DFT results

tetragonal FeCo₇ in P4/mmm was studied in DFT-PBEsol, where its volume per atom equals 10.5 Å3/atom. Within PET-OMAD-S (machine-learned potential), triclinic ordered Al₂SiSe₀.₅S₀.₅ in P1 is found to have a volume per atom of 22.5 Å3/atom.